Calculated properties

[PBEsol on HSE06 geometries] c-In2O3, Cu atom occupying an In lattice site, charge +1, spin 3/2, on the In site with 6 O at a mean 2.18 Å, about C1 symmetry, nucleus: In with 5 O at 2.09 to 2.18 Å, 3.49 Å from the atom with the most spin (remark: the ground state is unsure; not a gapped ground state in this method; the isotropic part lacks core polarization): Fermi contact hyperfine parameter a of ¹¹⁵In = -53.0 MHz, b(¹¹⁵In) (A∥ = a + 2b) = 0.72 MHz
[r2SCAN meta-GGA] Σ57 (445)[1-10] symmetric tilt grain boundary in bcc Mo (remark: this method missed its lab check): interfacial energy of the grain boundary = 2.103 J/m2, Vxs/A = 0.23 Å